First-principles data

compound	symmetry	functional	volume [Å³/atom]
In15 Pd1 S8 Se16	P1	r2SCAN+rVV10	32.1